PBEsol on r2SCAN+rVV10 geometries run on a free-standing (011) film of 8 cation layers cut from monoclinic (P21/c) ZrO2, with 3 × (O added as a peroxide) on each face per 38 Å² cell (remark: not checked against measurements) finished: specific surface energy (mean of both faces, relative to the crystal and free O2 at 0 K) = 1.89 J/m², E_form from bulk monoclinic P21/c and free molecular O2 at 0 K = 558.9 meV per cation, surface peroxide formation energy E_f per extra O atom (bare slab reference, O2 reservoir, negative if favorable) = 0.314 eV, absolute electrostatic potential energy difference between the vacuum regions on either side of the slab = 0.01 eV
r2SCAN+rVV10 run on Pca2_1 Hf0.5Zr0.5O2 (110) slab in vacuum (10 cation layers), Ps along c, interleaved Hf and Zr atomic layers, nothing adsorbed (remark: not checked against measurements) finished: specific surface energy (mean of both faces) = 1.97 J/m², energy difference E − Em (m: bulk monoclinic P21/c phase) = 491.2 meV per cation, total energy of the corresponding bulk phase relative to the bulk m-phase (P21/c) = 39.3 meV per cation, absolute electrostatic potential energy difference between the vacuum regions on either side of the slab = 0.01 eV
LDA on r2SCAN+rVV10 geometries run on vacuum-separated HfO2 (111) slab containing 5 cation planes and constructed from the cubic structure (space group Fm-3m), in-plane lattice relaxed, with areas as cut, bare, held to its symmetry (remark: not checked against measurements; keeps its phase only while its symmetry is held) finished: specific surface energy (mean of both faces) = 1.08 J/m², energy difference E − Em (m: bulk monoclinic P21/c phase) = 462.6 meV per cation, absolute electrostatic potential energy difference between the vacuum regions on either side of the slab = 0.00 eV
GGA-PBEsol run on CoSi2, (153) surface, fluorite structure, unreconstructed, terrace ending in a whole Si-Co-Si layer, vicinal to (111), second lowest-energy edge termination in PBEsol at midway chemical potentials, whose least coordinated atom is Si with 5 neighbours, stoichiometric (remark: not checked against measurements) finished: specific surface energy = 2.27 J/m²
RPBE//rev-vdW-DF2 run on Pt2Si (space group I4/mmm, no. 139), (211) facet, outer planes as cut: Pt/Pt/Si/Pt at depths of 0.0/0.8/1.3/1.7 Å, axes: 4.0 × 4.0 × 6.0 Å (remark: not checked against measurements) finished: specific surface energy (at mid-range chemical potentials) = 1.55 J/m²
LDA on r2SCAN+rVV10 geometries run on freestanding rutile-type TiO2 (P42/mnm) nanosheet with (110) faces and a thickness of 4 cation layers, 2×1 slab model with a 38 Å² cross section, 2 H2O added to each of its two faces (remark: the same calculation in r2SCAN+rVV10 missed its lab check) finished: specific surface energy (mean of both faces, relative to the crystal and free H2O at 0 K) = -0.39 J/m², adsorption energy per H2O relative to the bare film (negative if favorable) = -1.385 eV